Calculated properties

Compound	Space group	Functional	Result
ZnCu2PtSc4	R-3m	r2SCAN meta-GGA	interband contribution to ε2 at 0.5 eV 90; interband contribution to ε2 at 0.75 eV 44; interband contribution to ε2 at 1 eV 23; interband contribution to ε2 at 1.25 eV 15; interband contribution to ε2 at 1.5 eV 12; interband contribution to ε2 at 2 eV 8.6
Pd2O3	Cmmm	r2SCAN meta-GGA	interband contribution to ε2 at 0.5 eV 12; interband contribution to ε2 at 0.75 eV 16; interband contribution to ε2 at 1 eV 12; interband contribution to ε2 at 1.25 eV 14; interband contribution to ε2 at 1.5 eV 15; interband contribution to ε2 at 2 eV 16
Bi3Ca2	Immm	r²SCAN+rVV10	interband contribution to ε2 at 0.5 eV 8.2; interband contribution to ε2 at 0.75 eV 8.8; interband contribution to ε2 at 1 eV 7.3; interband contribution to ε2 at 1.25 eV 8.6; interband contribution to ε2 at 1.5 eV 10; interband contribution to ε2 at 2 eV 17
CuZrAs2	I4/mmm	r2SCAN meta-GGA	interband contribution to ε2 at 3 eV 14; interband contribution to ε2 at 5 eV 11
InAuAg	I4mm	r2SCAN meta-GGA	interband contribution to ε2 at 0.5 eV 23; interband contribution to ε2 at 0.75 eV 49; interband contribution to ε2 at 1 eV 41; interband contribution to ε2 at 1.25 eV 26; interband contribution to ε2 at 1.5 eV 17; interband contribution to ε2 at 2 eV 9.3
SrGaSn	P3m1	r2SCAN meta-GGA	interband contribution to ε2 at 0.5 eV 0.18; interband contribution to ε2 at 0.75 eV 3.6; interband contribution to ε2 at 1 eV 8.3; interband contribution to ε2 at 1.25 eV 7.9; interband contribution to ε2 at 1.5 eV 11; interband contribution to ε2 at 2 eV 20
Co2HoB2	I4/mmm	r2SCAN meta-GGA	interband contribution to ε2 at 0.5 eV 19; interband contribution to ε2 at 0.75 eV 20; interband contribution to ε2 at 1 eV 31; interband contribution to ε2 at 1.25 eV 24; interband contribution to ε2 at 1.5 eV 17; interband contribution to ε2 at 2 eV 17
AlIrZr4	I422	r2SCAN meta-GGA	interband contribution to ε2 at 3 eV 12; interband contribution to ε2 at 5 eV 10
Al2GaRu2NiHf3	Amm2	r2SCAN meta-GGA	interband contribution to ε2 at 0.5 eV 59; interband contribution to ε2 at 0.75 eV 40; interband contribution to ε2 at 1 eV 29; interband contribution to ε2 at 1.25 eV 27; interband contribution to ε2 at 1.5 eV 33; interband contribution to ε2 at 2 eV 23
BaSrMgGa	F-43m	r2SCAN meta-GGA	interband contribution to ε2 at 3 eV 4.0; interband contribution to ε2 at 5 eV 2.6
Co2ScSi3	C2/m	r2SCAN meta-GGA	interband contribution to ε2 at 3 eV 15; interband contribution to ε2 at 5 eV 11
BaNiGa3	Cmcm	r2SCAN meta-GGA	interband contribution to ε2 at 0.5 eV 92; interband contribution to ε2 at 0.75 eV 56; interband contribution to ε2 at 1 eV 38; interband contribution to ε2 at 1.25 eV 28; interband contribution to ε2 at 1.5 eV 25; interband contribution to ε2 at 2 eV 13
Au5Cu2Pd5	C2/m	r2SCAN meta-GGA	interband contribution to ε2 at 3 eV 10; interband contribution to ε2 at 5 eV 5.1
CaLaPt2Zn4	Amm2	r2SCAN meta-GGA	interband contribution to ε2 at 3 eV 10; interband contribution to ε2 at 5 eV 5.1
Pt4Pd3Rh	Immm	r2SCAN meta-GGA	interband contribution to ε2 at 0.5 eV 159; interband contribution to ε2 at 0.75 eV 66; interband contribution to ε2 at 1 eV 40; interband contribution to ε2 at 1.25 eV 30; interband contribution to ε2 at 1.5 eV 24; interband contribution to ε2 at 2 eV 16
ZnPtBaGe2	I-4m2	r2SCAN meta-GGA	interband contribution to ε2 at 3 eV 12; interband contribution to ε2 at 5 eV 6.8